Relaxed structures from a DFT study of a free-standing (010) film of 6 cation layers cut from polar orthorhombic (Pca21) ZrO2; polar axis c, 2×1 cell, bare, doped with 2 Gd for Zr and 1 O vacancy per 54 Å² cell

They can include metastable forms, forms that only their symmetry keeps from distorting, and reference structures, such as a clean host or a free molecule. Many lattices were held, and may come from another functional. Learned potentials proposed many of the starting structures, and made any amorphous part.

A film (2 Gd, 47 O and 22 Zr atoms), relaxed in r2SCAN+rVV10:
71
Lattice="10.1693 0 0 0 5.2732 0 0 0 28.9" pbc="T T F"
O 7.248 4.405 7.022
O 10.114 4.361 7.057
O 5.002 1.375 7.223
O 2.176 1.45 7.371
Zr 8.602 3.442 8.022
Zr 1.183 0.007 8.263
Zr 6.25 0.284 8.278
Zr 3.715 2.211 8.438
O 7.43 1.916 8.89
O 2.492 3.873 9.157
O 5.089 3.864 9.175
O 10.134 1.108 9.527
O 10.076 3.721 9.521
O 7.662 4.526 9.592
O 2.535 1.126 9.859
O 5.053 1.25 9.87
Zr 1.201 2.583 10.617
Zr 6.426 2.832 10.603
Zr 3.779 4.931 10.679
Zr 9.217 5.113 10.898
O 3.09 3.159 11.621
O 8.223 3.199 11.663
O 5.578 4.432 11.687
O 0.694 4.278 11.81
O 0.369 1.556 12.198
O 8.071 0.601 12.368
O 5.71 1.876 12.399
O 3.162 0.546 12.453
Zr 3.871 2.362 13.33
Zr 6.307 0.072 13.366
Zr 8.846 2.35 13.387
Zr 1.338 0.035 13.463
O 0.014 3.714 14.347
O 5.092 3.756 14.405
O 2.571 3.909 14.389
O 7.622 3.936 14.351
O 0.012 1.119 14.731
O 5.093 1.121 14.78
O 2.56 1.304 14.764
O 7.627 1.283 14.768
Zr 1.293 2.692 15.743
Zr 6.352 2.688 15.747
Zr 8.9 4.984 15.717
Zr 3.831 4.988 15.775
O 8.236 3.192 16.685
O 0.633 4.502 16.661
O 3.143 3.206 16.75
O 5.66 4.451 16.791
O 8.214 0.544 17.443
O 3.135 0.588 17.479
O 0.574 1.842 17.477
O 5.681 1.826 17.486
Zr 1.244 0.088 18.424
Zr 8.883 2.321 18.393
Zr 6.324 0.064 18.51
Zr 3.829 2.359 18.484
O 7.643 3.802 19.339
O 10.134 3.855 19.276
O 2.46 3.894 19.358
O 5.05 3.82 19.545
O 2.497 1.302 19.811
O 7.687 1.263 19.796
O 5.089 1.147 19.857
O 0.019 1.118 20.007
Zr 1.237 2.805 20.72
Zr 8.823 4.871 20.727
Gd 6.425 2.692 20.866
Gd 3.681 4.992 20.851
O 9.969 3.678 21.835
O 7.132 4.587 21.774
O 2.783 3.263 21.878

A film (2 Gd, 47 O and 22 Zr atoms), relaxed in r2SCAN+rVV10:
71
Lattice="10.1693 0 0 0 5.2732 0 0 0 29" pbc="T T F"
O 10.057 4.438 7.038
O 7.193 4.484 7.001
O 4.941 1.447 7.202
O 2.115 1.528 7.35
Zr 8.544 3.52 8.002
Zr 1.126 0.085 8.244
Zr 6.191 0.36 8.257
Zr 3.657 2.288 8.417
O 7.372 1.992 8.867
O 2.433 3.95 9.137
O 5.03 3.94 9.151
O 10.076 1.182 9.512
O 10.019 3.795 9.504
O 7.604 4.602 9.572
O 2.476 1.203 9.837
O 4.993 1.326 9.847
Zr 1.142 2.657 10.599
Zr 6.368 2.906 10.582
Zr 3.722 5.006 10.655
Zr 9.158 5.185 10.879
O 3.029 3.234 11.596
O 8.164 3.27 11.645
O 5.522 4.509 11.659
O 0.626 4.343 11.803
O 0.314 1.627 12.184
O 8.014 0.675 12.349
O 3.097 0.616 12.43
O 5.65 1.947 12.371
Zr 6.25 0.146 13.341
Zr 3.807 2.432 13.305
Zr 1.277 0.103 13.448
Zr 8.793 2.419 13.368
O 10.123 3.784 14.349
O 7.569 4.004 14.325
O 5.029 3.831 14.356
O 2.512 3.978 14.372
O 5.03 1.201 14.744
O 10.124 1.185 14.719
O 2.5 1.375 14.745
O 7.574 1.349 14.754
Zr 1.233 2.754 15.736
Zr 6.297 2.77 15.712
Zr 8.838 5.047 15.708
Zr 3.784 5.055 15.738
O 3.091 3.279 16.738
O 8.174 3.275 16.682
O 5.632 4.549 16.695
O 0.579 4.58 16.66
O 3.064 0.654 17.449
O 8.173 0.627 17.453
O 0.523 1.931 17.467
O 5.639 1.903 17.452
Zr 1.196 0.175 18.387
Zr 3.8 2.404 18.443
Zr 8.734 2.384 18.441
Zr 6.308 0.111 18.456
O 5.023 3.919 19.339
O 10.04 3.912 19.262
O 7.518 3.883 19.357
O 2.456 3.953 19.385
O 5.055 1.154 19.829
O 10.096 1.267 19.846
O 2.485 1.382 19.822
O 7.542 1.318 19.909
Zr 1.124 2.828 20.443
Zr 6.212 2.817 20.754
Gd 3.744 5.009 20.89
Gd 8.84 4.924 20.963
O 4.52 3.199 21.776
O 0.694 4.077 21.829
O 7.463 3.628 21.999

A film (2 Gd, 47 O and 22 Zr atoms), relaxed in r2SCAN+rVV10:
71
Lattice="10.1693 0 0 0 5.2732 0 0 0 29" pbc="T T F"
O 7.208 4.441 6.986
O 10.072 4.394 7.019
O 4.956 1.406 7.184
O 2.132 1.488 7.327
Zr 8.56 3.477 7.988
Zr 1.138 0.049 8.222
Zr 6.207 0.32 8.241
Zr 3.671 2.248 8.397
O 7.386 1.953 8.854
O 2.447 3.913 9.117
O 5.044 3.901 9.136
O 10.088 1.153 9.484
O 10.034 3.767 9.486
O 7.618 4.563 9.555
O 2.488 1.167 9.818
O 5.007 1.287 9.83
Zr 1.156 2.627 10.578
Zr 6.383 2.87 10.566
Zr 3.733 4.97 10.636
Zr 9.173 5.158 10.86
O 3.037 3.204 11.584
O 8.176 3.243 11.629
O 5.528 4.468 11.645
O 0.633 4.306 11.789
O 0.321 1.59 12.153
O 8.02 0.65 12.319
O 3.111 0.588 12.409
O 5.664 1.914 12.357
Zr 6.266 0.104 13.319
Zr 3.827 2.405 13.29
Zr 8.814 2.388 13.346
Zr 1.299 0.073 13.425
O 10.143 3.746 14.337
O 7.592 3.98 14.304
O 5.046 3.798 14.364
O 2.529 3.959 14.361
O 5.05 1.149 14.725
O 10.145 1.147 14.691
O 7.598 1.313 14.728
O 2.519 1.361 14.722
Zr 1.245 2.721 15.739
Zr 6.322 2.712 15.681
Zr 3.771 5.042 15.734
Zr 8.873 5.01 15.685
O 8.187 3.244 16.66
O 0.585 4.553 16.654
O 3.055 3.29 16.752
O 5.547 4.457 16.772
O 8.161 0.582 17.428
O 3.045 0.683 17.419
O 0.517 1.892 17.449
O 5.672 1.88 17.379
Zr 1.246 0.128 18.387
Zr 8.757 2.329 18.416
Zr 3.87 2.431 18.421
Zr 6.378 5.239 18.423
O 10.055 3.869 19.228
O 7.551 3.771 19.312
O 5.065 1.033 19.529
O 2.479 4.015 19.466
O 5.016 3.745 19.678
O 10.146 1.194 19.836
O 7.575 1.241 19.943
O 2.581 1.418 19.874
Zr 1.13 2.815 20.42
Zr 6.213 2.545 20.872
Gd 8.792 4.831 20.95
Gd 3.911 0.038 20.994
O 0.469 3.826 21.895
O 4.839 1.71 22.014
O 7.107 3.882 21.957

A film (2 Gd, 47 O and 22 Zr atoms), relaxed in r2SCAN+rVV10:
71
Lattice="10.1693 0 0 0 5.2732 0 0 0 29" pbc="T T F"
O 7.198 4.433 6.99
O 10.063 4.388 7.025
O 4.95 1.403 7.187
O 2.124 1.479 7.332
Zr 8.549 3.471 7.993
Zr 1.129 0.041 8.228
Zr 6.198 0.314 8.244
Zr 3.663 2.241 8.401
O 7.377 1.946 8.86
O 2.438 3.905 9.123
O 5.034 3.894 9.139
O 10.081 1.147 9.49
O 10.026 3.76 9.492
O 7.61 4.557 9.556
O 2.479 1.159 9.823
O 4.996 1.28 9.832
Zr 1.148 2.621 10.583
Zr 6.371 2.863 10.572
Zr 3.724 4.962 10.64
Zr 9.163 5.151 10.863
O 3.028 3.196 11.585
O 8.159 3.251 11.64
O 5.522 4.469 11.642
O 0.611 4.291 11.807
O 0.314 1.582 12.16
O 8.008 0.664 12.307
O 3.088 0.578 12.416
O 5.646 1.91 12.356
Zr 6.269 0.1 13.313
Zr 3.801 2.384 13.295
Zr 8.815 2.394 13.349
Zr 1.279 0.07 13.44
O 5.03 3.786 14.341
O 7.592 3.988 14.32
O 10.128 3.756 14.363
O 2.509 3.935 14.358
O 5.038 1.133 14.709
O 10.134 1.153 14.697
O 7.6 1.318 14.722
O 2.504 1.34 14.755
Zr 6.333 2.718 15.635
Zr 3.751 5.02 15.699
Zr 8.9 5.022 15.748
Zr 1.19 2.735 15.778
O 8.155 3.254 16.687
O 5.528 4.399 16.74
O 0.562 4.538 16.73
O 2.985 3.272 16.757
O 5.67 1.774 17.305
O 3.053 0.556 17.449
O 8.143 0.6 17.457
O 0.459 1.844 17.46
Zr 3.894 2.337 18.281
Zr 8.777 2.363 18.436
Zr 6.325 5.263 18.371
Zr 1.275 0.222 18.567
O 7.538 3.844 19.324
O 10.095 3.907 19.274
O 4.884 3.762 19.443
O 5.05 1.052 19.563
O 2.483 1.778 19.644
O 10.102 1.239 19.93
O 7.519 1.385 19.895
O 2.251 4.51 20.268
Zr 1.029 2.939 20.636
Zr 6.073 2.67 20.717
Gd 8.621 4.951 20.931
Gd 4.205 5.268 21.213
O 6.405 4.44 21.648
O 4.717 1.99 21.965
O 9.973 3.551 22.01

A film (2 Gd, 47 O and 22 Zr atoms), relaxed in r2SCAN+rVV10:
71
Lattice="10.1693 0 0 0 5.2732 0 0 0 29" pbc="T T F"
O 7.244 4.414 7.001
O 10.111 4.364 7.031
O 5.004 1.386 7.204
O 2.179 1.452 7.345
Zr 8.597 3.45 8
Zr 1.181 0.012 8.235
Zr 6.248 0.292 8.26
Zr 3.713 2.217 8.417
O 7.427 1.925 8.872
O 2.489 3.878 9.132
O 5.087 3.872 9.158
O 10.13 1.119 9.491
O 10.072 3.732 9.496
O 7.659 4.536 9.568
O 2.53 1.131 9.836
O 5.049 1.256 9.851
Zr 1.197 2.591 10.588
Zr 6.424 2.84 10.584
Zr 3.776 4.937 10.657
Zr 9.218 5.128 10.871
O 3.084 3.166 11.6
O 8.217 3.217 11.641
O 5.57 4.436 11.672
O 0.693 4.284 11.781
O 0.36 1.556 12.158
O 8.059 0.615 12.331
O 3.166 0.553 12.433
O 5.707 1.885 12.38
Zr 6.312 0.082 13.341
Zr 3.871 2.374 13.306
Zr 1.337 0.034 13.435
Zr 8.847 2.363 13.357
O 0.008 3.716 14.31
O 7.622 3.963 14.343
O 5.101 3.755 14.401
O 2.572 3.912 14.371
O 0.005 1.118 14.678
O 2.557 1.325 14.732
O 7.63 1.307 14.735
O 5.103 1.128 14.772
Zr 1.256 2.687 15.716
Zr 6.375 2.703 15.73
Zr 3.825 5.013 15.731
Zr 8.9 5.012 15.72
O 0.615 4.504 16.616
O 8.232 3.211 16.665
O 3.02 3.266 16.809
O 5.596 4.411 16.843
O 3.174 0.589 17.399
O 8.142 0.561 17.417
O 0.501 1.781 17.392
O 5.686 1.844 17.489
Zr 1.323 0.074 18.357
Zr 8.882 2.329 18.38
Zr 3.928 2.538 18.441
Zr 6.293 0.085 18.53
O 10.128 3.846 19.19
O 7.636 3.838 19.313
O 2.496 1.505 19.479
O 5.035 3.944 19.622
O 2.451 4.083 19.693
O 7.699 1.271 19.836
O 5.068 1.246 19.898
O 0.065 1.179 19.96
Zr 8.94 4.902 20.665
Zr 1.278 2.725 20.779
Gd 6.453 2.801 20.86
Gd 3.522 0.245 20.973
O 0.212 4.062 21.797
O 7.429 4.462 21.869
O 2.644 1.984 21.999

A film (2 Gd, 47 O and 22 Zr atoms), relaxed in r2SCAN+rVV10:
71
Lattice="10.1693 0 0 0 5.2732 0 0 0 29" pbc="T T F"
O 7.21 4.49 6.979
O 10.079 4.474 7.038
O 4.971 1.487 7.17
O 2.143 1.555 7.325
Zr 8.567 3.551 7.996
Zr 1.149 0.126 8.234
Zr 6.209 0.381 8.224
Zr 3.682 2.321 8.386
O 7.392 2.017 8.844
O 2.459 3.995 9.132
O 5.046 3.966 9.126
O 10.104 1.216 9.505
O 10.058 3.822 9.513
O 7.634 4.637 9.542
O 2.491 1.257 9.822
O 5.001 1.34 9.8
Zr 6.388 2.926 10.54
Zr 1.166 2.69 10.627
Zr 3.709 5.048 10.636
Zr 9.206 5.211 10.871
O 3.021 3.296 11.609
O 5.478 4.529 11.626
O 8.149 3.378 11.656
O 0.612 4.354 11.875
O 7.993 0.818 12.21
O 0.316 1.644 12.187
O 5.633 2.018 12.277
O 3.034 0.693 12.425
Zr 6.353 0.122 13.201
Zr 3.839 2.453 13.288
Zr 8.816 2.459 13.356
Zr 1.306 0.146 13.516
O 7.584 4.013 14.242
O 5.072 1.075 14.448
O 10.137 3.809 14.413
O 2.551 4.02 14.449
O 5.045 3.779 14.544
O 7.57 1.362 14.66
O 10.126 1.189 14.752
O 2.574 1.439 14.882
Zr 8.732 4.99 15.71
Zr 6.22 2.575 15.766
Zr 1.242 2.862 15.797
Zr 3.98 5.173 15.779
O 7.83 3.35 16.677
O 4.748 1.578 16.814
O 0.066 4.255 16.961
O 2.619 4.16 17.094
O 5.362 4.232 17.142
O 7.763 0.734 17.263
O 0.868 1.598 17.347
Gd 9.051 2.344 18.298
Gd 3.985 2.923 18.504
Zr 1.31 5.177 18.582
Zr 6.541 5.189 18.692
O 2.73 1.281 19.309
O 5.311 1.362 19.432
O 7.749 3.743 19.445
O 0.139 3.724 19.492
O 0.182 0.996 20.031
O 2.606 4.051 20.037
O 7.764 1.036 20.132
O 5.257 4.045 20.097
Zr 3.938 0.424 20.847
Zr 1.383 2.537 20.904
Zr 9.051 4.639 20.928
Zr 6.511 2.511 20.985
O 2.533 1.308 21.921
O 5.317 1.334 21.99
O 0.28 3.7 22.021
O 7.649 3.738 22.017

A film (2 Gd, 47 O and 22 Zr atoms), relaxed in r2SCAN+rVV10:
71
Lattice="10.1693 0 0 0 5.2732 0 0 0 29.1" pbc="T T F"
O 7.256 4.452 7.005
O 10.142 4.392 7.074
O 5.014 1.463 7.19
O 2.211 1.506 7.329
Zr 8.602 3.515 8.039
Zr 1.187 0.113 8.238
Zr 6.241 0.345 8.25
Zr 3.731 2.29 8.412
O 7.394 2.005 8.875
O 5.068 3.922 9.179
O 2.475 3.963 9.177
O 10.114 1.283 9.418
O 7.664 4.613 9.543
O 10.08 3.891 9.592
O 5.009 1.291 9.811
O 2.494 1.243 9.855
Zr 1.196 2.699 10.638
Zr 6.416 2.898 10.611
Zr 3.721 5.025 10.679
Zr 9.205 0.06 10.853
O 7.829 1.309 11.747
O 2.919 3.328 11.722
O 5.421 4.524 11.694
O 7.914 3.853 11.858
O 0.365 4.233 12.036
O 0.241 1.558 12.099
O 5.493 2.01 12.261
O 2.958 0.687 12.446
Zr 6.565 0.252 13.024
Zr 8.913 2.728 13.252
Zr 3.854 2.383 13.379
Zr 1.325 0.062 13.53
O 7.804 4.379 14.25
O 7.607 1.721 14.396
O 5.176 0.86 14.468
O 0.066 3.765 14.531
O 2.599 3.941 14.484
O 0.021 1.172 14.681
O 5.103 3.539 14.659
O 2.642 1.324 14.979
Zr 4.046 4.991 15.757
Zr 8.875 5.086 15.78
Zr 6.277 2.401 15.917
Zr 1.283 2.724 15.85
O 7.683 3.616 16.792
O 7.727 1.016 16.998
O 4.816 1.313 16.961
O 0.05 4.101 17.023
O 2.608 3.875 17.177
O 5.156 3.88 17.217
O 0.681 1.4 17.279
Gd 9.021 2.388 18.321
Gd 6.518 5.143 18.512
Zr 3.987 2.847 18.608
Zr 1.292 5.101 18.563
O 2.75 1.279 19.15
O 5.245 1.482 19.5
O 0.145 3.711 19.519
O 7.769 3.678 19.566
O 2.651 3.956 19.929
O 0.215 0.965 20.008
O 5.156 3.963 20.073
O 7.799 1.046 20.193
Zr 4.013 0.405 20.841
Zr 1.351 2.51 20.886
Zr 6.541 2.481 21.021
Zr 8.984 4.628 20.962
O 2.558 1.27 21.838
O 5.376 1.205 22.015
O 0.263 3.637 22.025
O 7.605 3.752 22.095

A film (2 Gd, 47 O and 22 Zr atoms), relaxed in r2SCAN+rVV10:
71
Lattice="10.1693 0 0 0 5.2732 0 0 0 29.1" pbc="T T F"
O 10.076 4.436 7.038
O 7.199 4.466 6.992
O 4.974 1.468 7.188
O 2.153 1.524 7.328
Zr 8.56 3.525 8.007
Zr 1.145 0.099 8.228
Zr 6.206 0.356 8.246
Zr 3.682 2.295 8.403
O 7.38 2.001 8.877
O 2.451 3.966 9.145
O 5.042 3.938 9.159
O 10.093 1.221 9.462
O 10.044 3.827 9.518
O 7.628 4.621 9.543
O 2.481 1.23 9.832
O 4.993 1.312 9.823
Zr 1.16 2.68 10.612
Zr 6.376 2.905 10.569
Zr 3.698 5.023 10.662
Zr 9.195 5.239 10.86
O 2.994 3.281 11.649
O 8.094 3.465 11.694
O 5.457 4.512 11.664
O 0.567 4.322 11.871
O 7.93 0.911 12.116
O 0.28 1.607 12.136
O 5.581 2.004 12.312
O 3.017 0.675 12.434
Zr 6.379 0.144 13.19
Zr 3.827 2.416 13.332
Zr 8.824 2.504 13.326
Zr 1.29 0.096 13.496
O 7.641 4.112 14.264
O 10.159 3.784 14.398
O 2.562 3.993 14.447
O 5.072 0.982 14.515
O 7.55 1.484 14.607
O 5.056 3.684 14.631
O 10.085 1.145 14.67
O 2.539 1.367 14.893
Zr 8.732 5.048 15.706
Zr 1.21 2.788 15.81
Zr 3.925 5.082 15.773
Zr 6.194 2.487 15.891
O 4.585 1.618 16.861
O 7.598 3.586 16.859
O 10.116 4.142 16.916
O 7.575 0.924 17.111
O 2.639 3.832 17.097
O 0.629 1.544 17.244
O 5.171 4.212 17.266
Gd 8.995 2.385 18.29
Zr 4.024 2.886 18.562
Gd 1.313 5.12 18.556
Zr 6.615 5.117 18.603
O 2.788 1.427 19.298
O 5.322 1.394 19.317
O 7.803 3.795 19.496
O 0.138 3.581 19.602
O 7.792 1.051 19.971
O 2.781 3.972 20.021
O 5.294 3.967 19.966
O 0.212 0.953 20.284
Zr 3.999 0.41 20.787
Zr 6.599 2.477 20.925
Zr 1.44 2.488 20.961
Zr 9.174 4.599 21.009
O 5.458 1.201 21.891
O 2.664 1.251 21.924
O 7.711 3.64 22.033
O 0.399 3.696 22.108

A film (2 Gd, 47 O and 22 Zr atoms), relaxed in r2SCAN+rVV10:
71
Lattice="10.1693 0 0 0 5.2732 0 0 0 29.2" pbc="T T F"
O 5.094 0.976 7.02
O 0.175 3.946 6.993
O 7.547 4.061 7.006
O 2.315 1.24 7.086
Zr 8.865 3.108 8.094
Zr 1.267 5.176 8.06
Zr 6.38 5.207 8.078
Zr 3.834 1.951 8.174
O 7.482 1.6 8.65
O 5.156 3.577 8.925
O 2.558 3.674 8.968
O 0.015 1.301 9.127
O 0.044 3.956 9.492
O 2.585 0.943 9.636
O 5.121 0.965 9.627
O 7.734 4.177 9.659
Zr 1.292 2.535 10.374
Zr 6.474 2.457 10.392
Zr 3.877 4.711 10.47
Zr 9.21 5.217 10.807
O 8.247 1.784 11.295
O 3.035 2.985 11.451
O 5.576 4.004 11.519
O 0.449 1.301 11.932
O 0.511 3.948 11.852
O 5.726 1.378 12.077
O 3.188 0.279 12.218
O 8.206 4.367 12.438
Zr 4.061 2.153 13.001
Zr 9.236 2.568 13.056
Zr 6.413 5.04 13.233
Zr 1.445 5.25 13.359
O 5.25 3.488 14.043
O 7.729 1.555 14.113
O 2.618 1.504 14.376
O 0.041 3.929 14.364
O 5.169 0.889 14.505
O 0.128 1.287 14.513
O 2.567 4.098 14.651
O 7.446 4.26 15.162
Zr 6.346 2.488 15.523
Zr 9.051 0.131 15.735
Zr 3.741 0.07 15.824
Zr 1.277 2.762 15.866
O 5.105 4.033 16.73
O 9.868 3.881 16.831
O 2.614 1.363 16.925
O 5.094 1.519 16.875
O 7.74 1.451 16.861
O 0.101 1.353 17.129
O 2.477 3.955 17.223
Zr 3.95 2.711 18.142
Gd 6.234 0.116 18.264
Zr 9.045 2.448 18.446
Gd 1.433 0.21 18.599
O 7.749 3.933 18.922
O 4.859 1.33 19.438
O 0.031 3.903 19.404
O 4.981 3.891 19.458
O 2.492 2.03 19.568
O 7.585 1.393 19.729
O 10.085 1.383 19.984
Zr 6.227 2.741 20.624
O 2.429 4.62 20.574
Zr 8.781 4.973 20.605
Zr 1.161 3.063 21.049
Zr 3.552 0.977 21.107
O 7.16 4.25 21.482
O 5.171 1.816 21.962
O 9.964 4.169 21.956
O 2.238 1.894 22.207

A film (2 Gd, 47 O and 22 Zr atoms), relaxed in r2SCAN+rVV10:
71
Lattice="10.1693 0 0 0 5.2732 0 0 0 29.1" pbc="T T F"
O 2.485 0.91 7.022
O 5.348 0.908 7.006
O 0.202 3.791 7.209
O 7.673 3.835 7.204
Zr 3.922 1.831 8.043
Zr 6.448 5.026 8.147
Zr 1.394 5.003 8.156
Zr 9.002 3.003 8.4
O 5.28 3.413 8.798
O 2.584 3.432 8.861
O 0.131 1.32 9.118
O 7.687 1.348 9.094
O 2.668 0.903 9.576
O 5.151 0.888 9.56
O 0.175 4.026 9.844
O 7.71 4.026 9.841
Zr 6.244 2.481 10.447
Zr 1.562 2.454 10.469
Zr 8.995 0.3 10.594
Zr 3.896 0.001 10.985
O 5.455 4.047 11.566
O 2.573 3.793 11.712
O 7.653 1.571 11.794
O 0.073 1.664 11.805
O 5.032 1.474 11.996
O 2.597 1.217 12.057
O 9.143 4.413 12.258
Gd 6.442 0.041 13.213
Gd 1.12 5.208 13.195
Zr 8.944 2.506 13.36
Zr 3.734 2.398 13.461
O 5.099 3.719 14.373
O 2.581 3.917 14.391
O 7.68 3.906 14.404
O 0.033 3.671 14.492
O 5.035 1.152 14.647
O 10.113 1.184 14.625
O 7.674 1.315 14.615
O 2.532 1.289 14.716
Zr 6.427 2.65 15.631
Zr 3.778 5.009 15.721
Zr 1.252 2.659 15.805
Zr 8.972 5.011 15.796
O 8.19 3.203 16.718
O 2.95 3.298 16.812
O 0.591 4.521 16.754
O 5.426 4.165 16.917
O 5.712 1.584 17.24
O 3.085 0.615 17.402
O 0.45 1.78 17.439
O 8.131 0.544 17.468
Zr 4.13 2.471 18.208
Zr 8.84 2.301 18.448
Zr 1.33 0.178 18.526
Zr 6.279 5.206 18.483
O 7.611 3.774 19.283
O 10.123 3.873 19.266
O 2.574 1.874 19.526
O 4.991 1.071 19.576
O 5.049 3.732 19.588
O 0 1.213 19.954
O 7.571 1.235 19.956
O 2.344 4.534 20.218
Zr 8.796 4.842 20.702
Zr 1.16 2.9 20.845
Zr 6.266 2.641 20.857
Zr 3.516 0.79 21.084
O 7.261 4.069 21.77
O 10.094 4.003 21.906
O 2.163 1.745 22.094
O 5.027 1.707 22.051

A film (2 Gd, 47 O and 22 Zr atoms), relaxed in r2SCAN+rVV10:
71
Lattice="10.1693 0 0 0 5.2732 0 0 0 29.1" pbc="T T F"
O 2.349 0.974 7.008
O 5.209 0.977 7.021
O 0.03 3.89 7.189
O 7.498 3.876 7.207
Zr 3.773 1.899 8.045
Zr 1.249 5.082 8.139
Zr 6.3 5.08 8.159
Zr 8.861 3.069 8.387
O 2.417 3.478 8.787
O 5.117 3.494 8.853
O 0.003 1.404 9.099
O 7.559 1.398 9.1
O 2.542 0.963 9.566
O 5.024 0.967 9.58
O 10.161 4.084 9.816
O 7.533 4.099 9.851
Zr 1.444 2.549 10.444
Zr 6.13 2.531 10.464
Zr 8.878 0.366 10.581
Zr 3.789 0.078 10.996
O 2.244 4.09 11.545
O 5.184 3.95 11.688
O 0.028 1.663 11.803
O 7.61 1.696 11.782
O 2.623 1.491 12.036
O 5.071 1.366 12.052
O 8.846 4.475 12.255
Gd 1.212 0.073 13.219
Gd 6.537 5.267 13.17
Zr 8.941 2.574 13.343
Zr 3.912 2.391 13.516
O 2.694 3.944 14.312
O 5.215 3.716 14.444
O 0.105 3.757 14.394
O 7.74 3.947 14.499
O 7.724 1.342 14.566
O 5.131 1.142 14.693
O 2.609 1.292 14.719
O 10.157 1.28 14.657
Zr 6.537 2.646 15.686
Zr 3.858 5.004 15.724
Zr 1.299 2.71 15.756
Zr 9.05 5.052 15.792
O 8.321 3.206 16.73
O 0.693 4.546 16.711
O 3.046 3.267 16.753
O 5.503 4.165 16.963
O 5.804 1.598 17.283
O 3.194 0.593 17.428
O 0.554 1.806 17.423
O 8.209 0.562 17.463
Zr 4.209 2.497 18.209
Zr 1.421 0.213 18.515
Zr 8.939 2.315 18.458
Zr 6.351 5.22 18.512
O 7.696 3.783 19.286
O 0.043 3.904 19.251
O 2.652 1.902 19.519
O 5.066 1.103 19.594
O 5.123 3.754 19.614
O 0.087 1.24 19.948
O 7.653 1.246 19.965
O 2.427 4.567 20.22
Zr 8.877 4.86 20.699
Zr 1.249 2.935 20.837
Zr 6.347 2.654 20.868
Zr 3.598 0.817 21.09
O 7.347 4.087 21.772
O 0.007 4.027 21.901
O 5.116 1.716 22.067
O 2.252 1.788 22.092

A film (2 Gd, 47 O and 22 Zr atoms), relaxed in r2SCAN+rVV10:
71
Lattice="10.1693 0 0 0 5.2732 0 0 0 29.2" pbc="T T F"
O 5.636 0.758 7.015
O 2.738 0.831 7.132
O 8.069 3.866 7.336
O 0.629 3.665 7.544
Zr 4.294 1.741 8.007
Zr 6.731 4.944 8.262
Zr 1.61 5.119 8.406
Zr 9.252 2.974 8.628
O 5.522 3.3 8.73
O 7.894 1.316 9.211
O 0.336 1.303 9.364
O 2.887 3.942 9.514
O 5.339 0.766 9.583
O 2.935 1.3 9.631
O 7.844 3.983 9.987
O 0.298 4.018 10.089
Zr 6.345 2.407 10.554
Zr 1.706 2.494 10.731
Zr 9.123 0.27 10.813
Zr 3.891 5.193 10.951
O 5.495 4.026 11.551
O 7.713 1.536 11.902
O 5.064 1.476 12.016
O 0.153 1.676 12.02
O 2.628 1.079 12.093
O 2.683 3.712 12.128
O 9.207 4.408 12.453
Gd 6.451 5.261 13.252
Zr 3.771 2.447 13.496
Gd 1.22 5.201 13.471
Zr 9.02 2.464 13.551
O 5.165 3.666 14.427
O 7.699 3.862 14.508
O 5.03 1.084 14.652
O 7.644 1.274 14.7
O 2.509 1.444 14.7
O 0.118 3.582 14.678
O 10.089 1.1 14.827
O 2.685 4.001 14.84
Zr 6.399 2.58 15.715
Zr 8.897 4.98 15.886
Zr 3.863 5.215 15.938
Zr 1.371 2.694 16.127
O 8.013 3.185 16.877
O 0.382 4.467 16.937
O 5.267 4.045 17.08
O 2.782 1.126 17.188
O 5.408 1.428 17.186
O 7.949 0.565 17.513
O 2.661 3.807 17.511
O 0.324 1.729 17.582
Zr 4.044 2.539 18.337
Zr 1.31 0.073 18.588
Zr 8.775 2.263 18.571
Zr 6.239 5.191 18.597
O 7.551 3.757 19.414
O 10.065 3.805 19.405
O 4.941 1.105 19.613
O 2.522 1.748 19.614
O 4.989 3.765 19.764
O 7.502 1.187 20.042
O 10.106 1.134 20.09
O 2.286 4.447 20.349
Zr 8.781 4.786 20.837
Zr 6.229 2.618 20.982
Zr 1.118 2.801 20.956
Zr 3.497 0.692 21.156
O 7.235 4.012 21.912
O 10.045 3.885 22.03
O 5.031 1.581 22.126
O 2.174 1.662 22.185

A film (2 Gd, 47 O and 22 Zr atoms), relaxed in r2SCAN+rVV10:
71
Lattice="10.1693 0 0 0 5.2732 0 0 0 29" pbc="T T F"
O 2.116 0.838 7.001
O 5.019 0.917 7.094
O 9.882 3.926 7.334
O 7.157 3.78 7.551
Zr 3.464 1.824 7.979
Zr 1.038 5.017 8.259
Zr 6.157 5.238 8.385
Zr 8.685 3.072 8.642
O 2.263 3.387 8.746
O 10.047 1.403 9.234
O 7.423 1.417 9.335
O 4.898 4.045 9.499
O 2.417 0.841 9.575
O 4.814 1.4 9.575
O 10.123 4.073 9.983
O 7.488 4.13 10.114
Zr 1.427 2.482 10.561
Zr 6.047 2.585 10.699
Zr 8.835 0.367 10.815
Zr 3.873 0.014 10.93
O 2.337 4.04 11.651
O 0.058 1.663 11.936
O 5.134 1.189 11.993
O 2.679 1.513 12.003
O 7.613 1.772 11.994
O 5.082 3.822 12.117
O 8.89 4.538 12.457
Gd 1.252 0.021 13.294
Gd 6.502 0.042 13.399
Zr 3.832 2.663 13.441
Zr 8.935 2.497 13.552
O 5.151 1.572 14.52
O 0.111 3.719 14.491
O 2.62 1.278 14.586
O 7.687 3.803 14.592
O 2.688 3.934 14.573
O 0.049 1.227 14.796
O 7.767 1.22 14.823
O 5.182 4.11 14.884
Zr 1.385 2.609 15.832
Zr 3.973 0.251 15.856
Zr 6.422 2.665 15.897
Zr 9.03 4.965 15.868
O 3.229 2.177 16.821
O 0.677 4.388 16.809
O 5.724 0.9 16.869
O 8.304 3.164 16.862
O 0.577 1.68 17.51
O 8.266 0.505 17.613
O 5.669 3.605 17.57
O 3.172 4.785 17.594
Zr 1.347 0.018 18.56
Zr 6.435 0.005 18.598
Zr 8.979 2.257 18.558
Zr 3.884 3.025 18.551
O 5.167 1.536 19.398
O 2.645 1.559 19.427
O 7.735 3.722 19.449
O 0.088 3.767 19.367
O 0.105 1.092 20.083
O 7.682 1.157 20.083
O 2.601 4.133 20.06
O 5.191 4.211 20.113
Zr 3.897 0.572 20.867
Zr 1.354 2.619 20.932
Zr 8.981 4.725 20.862
Zr 6.436 2.682 20.957
O 2.463 1.4 21.986
O 5.273 1.468 21.979
O 0.197 3.831 21.959
O 7.557 3.905 21.999
